Task: estimate the DFT-r2SCAN result for the point defect Sb_{Zn} in zinc-blende ZnTe (in its lowest form at each charge) (remark: not checked against measurements).
Answer: lowest principal value of the elastic dipole (positive if it expands the crystal) (charge 0) 5.1 eV, middle principal value of the elastic dipole (positive if it expands the crystal) (charge 0) 8.7 eV and highest principal value of the elastic dipole (positive if it expands the crystal) (charge 0) 8.7 eV

Q: What does DFT-r2SCAN give for an O atom (bonded to 1 In, 1 Ga and 1 Zn; 2.84 Å from the defect) at interstitial H (charge -1; as H on metal; nearest metals Ga at 1.7 Å, In at 2.1 Å, Zn at 3.5 Å, Ga at 3.6 Å and Ga at 3.8 Å) in amorphous multicomponent oxide with In, Ga and Zn cations in a mole ratio of 1:2:1 (remark: such values missed their lab check; a learned potential made the glass; usually not the lowest form at this charge; includes a lasting rearrangement of the glass)?
A: The quadrupole coupling C_Q of ¹⁷O is 4.48 MHz and the field-gradient asymmetry η is 0.83.

Q: What does r2SCAN molecular dynamics give for the recoil ejection of N from the surface of initially clean Mo(100) with 15.2 N atoms added per nm² (kick along the outward normal to the N atom, which has 3 N-Mo bonds to the surface and is outermost, 0.79 nm² cell at 0 K) (remark: this method missed its lab check on differences between elements' cohesive energies; from the kinematics of one elastic head-on hit from behind, so not a sputtering threshold)?
A: The minimum He ion energy to give the threshold recoil is 11.7 eV, the minimum Ne ion energy to give the threshold recoil is 8.35 eV, the minimum Ar ion energy to give the threshold recoil is 10.5 eV, the minimum Kr ion energy to give the threshold recoil is 16.5 eV, the minimum Xe ion energy to give the threshold recoil is 23.2 eV and the minimum electron energy to give the threshold recoil is 49.2 keV.

Task: estimate the DFT-HSE06 result for F on O's site next to F on O's site in rutile TiO2 [P42/mnm] (charge +1, spin 1/2, about C1 symmetry, nucleus: F with 3 Ti at 2.12 to 2.14 Å, part of the defect, 4.06 Å from the atom with the most spin) (remark: this charge is never the stable one; in a test radical the isotropic part was over 25% off the all-electron value).
Answer: principal ¹⁹F hyperfine value (smallest in size) -0.82 MHz, principal ¹⁹F hyperfine value (middle in size) -0.85 MHz, principal ¹⁹F hyperfine value (largest in size) 1.65 MHz and core-polarization part of the isotropic ¹⁹F hyperfine coupling 0.04 MHz

Q: What does DD-RSH-CAM give for the point defect Ag_{Al} in GaAl₃P₄ [P4̄3m] (an ordered alloy)?
A: The distance from the Ag atom to its nearest neighbour, P (charge -2) is 2.47 Å and the displacement of the Ag atom from the lattice site (charge -2) is 0.01 Å.

Q: What does DFT-r2SCAN give for an O atom (bonded to 3 In; 3.56 Å from the defect) at interstitial H (charge -1; as H on metal; nearest metals Ga at 1.6 Å, In at 2.4 Å, In at 3.1 Å, In at 3.3 Å and Ga at 3.6 Å) in amorphous In-Ga oxide (In:Ga = 3:1) (remark: not checked against measurements; a learned potential made the glass; usually not the lowest form at this charge; includes a lasting rearrangement of the glass; without the cell's charged background, about 0.2 eV higher per unit of positive charge; with the core hole its sign may differ)?
A: The initial-state O 1s binding-energy shift (relative to its element's mean in the defect-free film) is -0.30 eV and the initial-state O 1s binding-energy shift (relative to the same atom without the defect) is 0.15 eV.

Q: What does DFT-r2SCAN give for the tetragonal polymorph of HfO₂ (P42/nmc) with 6.25% of its cation sites taken by Sc and 6.25% by V (stress-free, one quasi-random Hf28Sc2V2O64 cell) (remark: the same calculation in r2SCAN+rVV10 missed its lab check; the tetragonal cell is distorted, and is tetragonal only on average; the cell is held, and may deform if free)?
A: The mean static permittivity (at fixed strain) is 62.9, the lowest principal static permittivity (at fixed strain) is 21.5, the middle principal static permittivity (at fixed strain) is 44.0 and the highest principal static permittivity (at fixed strain) is 123.2.

Task: estimate the DFT-r2SCAN result for Ti diffusion along the Σ5 (310)[001] symmetric tilt grain boundary in bcc W (remark: this method missed its lab check).
Answer: segregation energy from its most stable site in bulk W (negative if bound) 0.08 eV

Q: What does DFT-r2SCAN give for Ag on Ta's site in amorphous Ni50Ta50 (mean over sites) (remark: not checked against measurements; a learned potential made the glass; only 2 sites gave a value)?
A: The substitution energy (against bulk Ag and bulk Ta) is 0.91 eV.

Q: What does HSE06//r2SCAN+rVV10 give for Br-for-NH₂ exchanged AlN(101̄0) at 6.5 per nm², with one NH₂ on each top Al and one H on each top N before the exchange (0.93 nm² cell)?
A: The highest occupied level of the slab's upper half (relative to vacuum) is -6.67 eV and the lowest unoccupied level of the slab's upper half (relative to vacuum) is -2.76 eV.

Task: estimate the r2SCAN-D4//ωB97X-D3(BJ) result for the gas-phase ion-pair formation e⁻ + Ni(vtms)(CO)3 → Ni(vtms)(CO)2⁻ + CO⁺ + e⁻ (vtms: vinyltrimethylsilane) (remark: not checked against measurements; the double hybrid and the other functionals disagree).
Answer: thermochemical threshold energy at 0 K 14.00 eV

Q: What does rev-vdW-DF2 give for the band of the symmetric Si-Cl stretch of Cl bonded to Si (one mode per cell) at the reacting site before the step O-SiHCl2* + H2O → O-SiHCl(OH)* + HCl (earlier: SiHCl3 binds at O-H and loses Cl as HCl) on a-SiO₂ with 4.1 surface OH sites per nm² (1.5 nm² cell) (remark: not checked against measurements; one small patch, and a learned potential made the glass; less sure, as it couples to atoms that were held)?
A: The infrared intensity (per cell, field normal to the surface) is 0.0 km/mol.

Task: estimate the RPBE//r2SCAN+rVV10 result for the reaction Te (adatom) + Sb (top layer) → Te (top layer) + Sb (adatom) (incorporation of an adatom) on adsorbate-free GaSb(110) (1.58 nm² cell) (remark: not checked against measurements).
Answer: incorporation energy (negative if favourable) -0.36 eV

Q: What does HISS give for the point defect Zn_{C} in cubic diamond (C) (net spin 3 μB at charge +1 and 2 μB at charge 0) (remark: the spin is unsure; such values missed their lab check)?
A: The vertical emission energy if radiative (electron capture at charge +1) is 4.59 eV, the vertical photoionization energy (electron release from charge 0) is 5.00 eV, the vertical emission energy if radiative (hole capture at charge 0) is 1.02 eV and the vertical photoionization energy (hole release from charge +1) is 1.43 eV.

Q: What does ωB97M-V//ωB97X-D3(BJ) give for the gas-phase ion-pair formation e⁻ + PdH(hfac) → PdH⁺ + hfac⁻ + e⁻ (hfac: hexafluoroacetylacetonato) (remark: not checked against measurements)?
A: The thermochemical threshold energy at 0 K is 7.25 eV.

Q: What does RPBE//r2SCAN+rVV10 give for the etch reaction LaCl3(s) + 2 NH3(g) → LaCl(NH2)2(g) + 2 HCl(g) of bulk LaCl₃ crystal [P63/m] (remark: only r2SCAN+rVV10 has a lab check's verdict)?
A: The overall reaction energy per atom removed is 4.27 eV.

Task: estimate the optB88-vdW//rev-vdW-DF2 result for CH₃OH* → CH₃O* + H*, Ru(0001), 1.9 chd nm⁻² precoverage (1.59 nm² cell, chd: 1,3-cyclohexadiene) (remark: not checked against measurements).
Answer: reaction energy (each species adsorbed separately) -0.49 eV

Q: What does r2SCAN+rVV10//rev-vdW-DF2 give for the reaction HCOOH* → COOH* + H* on Ir(211) precovered with 1.6 acac per nm² (1.82 nm² cell, acac: acetylacetonate) (remark: the same calculation in rev-vdW-DF2 missed its lab check on clean surfaces' barriers; the layer has a lower arrangement that the search missed; counts from the reactant's rearranged layer; the top may be too high, as its layer is in a higher form than the reactant's; the search may have missed a lower arrangement of the layer; any barrier to entering the layer is left out)?
A: The energy of the transition state relative to the gas-phase reactant is -1.01 eV.

Q: What does PBE0-D3(BJ)/SMD//B3LYP-D4 give for the aqueous-phase reaction Sc(OH)₂(H₂O)-NHSc(OH)₂(H₂O) + H₂O₂ breaking the Sc-N bond but not the O-O bond of H₂O₂ (cluster model of ScN) (3 further explicit waters, etchant at 1 mol/L, a path on which the metal first binds the new group) (remark: this method missed its lab check; includes the metal's uptake of water; the metal may hold too few waters; forms with a further bridge, which can be much lower, were left out)?
A: The Gibbs energy of the reactant complex relative to the separated reactants (25 °C) is -56.3 kJ/mol, the Gibbs energy of the first transition state relative to the separated reactants (Sc-O forms and H transfer, 25 °C) is -23.5 kJ/mol, the Gibbs energy of the intermediate relative to the separated reactants (with the bond whole and a new group other than water on the metal, 25 °C) is -73.3 kJ/mol, the Gibbs energy of the second transition state relative to the separated reactants (Sc-N breaks and H transfer, 25 °C) is -25.4 kJ/mol and the Gibbs energy of the product complex relative to the separated reactants (25 °C) is -125.1 kJ/mol.

Q: What does DFT-r2SCAN give for a Zn atom (bonded to 4 O; 3.48 Å from the defect) at interstitial H (charge -1; as H on metal; nearest metals Zn at 1.6 Å, Zn at 1.7 Å, Zn at 3.1 Å, Zn at 3.5 Å and Ga at 3.5 Å) in amorphous oxide of Ga and Zn in the atomic ratio 1:5 (remark: not checked against measurements; a learned potential made the glass; usually not the lowest form at this charge; includes a lasting rearrangement of the glass; without the cell's charged background, about 0.2 eV higher per unit of positive charge; with the core hole its sign may differ)?
A: The initial-state Zn 1s binding-energy shift (relative to its element's mean in the defect-free film) is 0.20 eV and the initial-state Zn 1s binding-energy shift (relative to the same atom without the defect) is -0.12 eV.

Task: estimate the DFT-r2SCAN result for interstitial B at the coincidence interface of tetragonal MoSi2(110) with bcc Ta(110) (one solute atom per 1.06 nm², matched at 3:7 surface cells, rotated by 24.7°, Ta strained by 1.4% and -3.1%) (remark: this method missed its lab check; an idealized interface, with no sites tried inside the Ta; the conductor would break within itself first).
Answer: Rice-Wang change in the work of separation per solute atom (negative if embrittling) (solute on the Ta fracture surface) -0.09 eV and change in the work of separation per area (solute on the Ta fracture surface) -0.01 J/m²

Q: What does RPBE//rev-vdW-DF2 give for conversion of Mo(N(CH₃)₂)4(NH₂)* to Mo(N(CH₃)₂)4* + NH₂* on the Mo/N-terminated (001) facet of β-Mo₂N (remark: this method puts whole depositions too far uphill)?
A: The reaction energy (each species adsorbed separately) is -0.05 eV.

Q: What does DFT-r2SCAN give for polar orthorhombic (Pca21) ZrO2 with Ba on 3.12% of the cation sites and W on 3.12% of the cation sites (stress-free, one quasi-random Zr30BaWO64 cell, single domain, axis 1 the long one and 3 along the polarization as counted from fluorite) (remark: not checked against measurements)?
A: The elastic constant C44 is 79 GPa, the elastic constant C55 is 66 GPa and the elastic constant C66 is 106 GPa.

Q: What does DFT-r2SCAN give for an O atom (bonded to 4 Zn; 3.00 Å from the defect) at interstitial H (charge +1; as a hydroxyl; nearest metals Zn at 2.2 Å, Zn at 2.3 Å, Zn at 2.5 Å, Zn at 2.7 Å and Zn at 2.7 Å) in amorphous oxide of In and Zn in the atomic ratio 1:3 (remark: not checked against measurements; a learned potential made the glass; without the cell's charged background, about 0.2 eV higher per unit of positive charge; with the core hole its sign may differ)?
A: The initial-state O 1s binding-energy shift (relative to its element's mean in the defect-free film) is 0.00 eV and the initial-state O 1s binding-energy shift (relative to the same atom without the defect) is 0.08 eV.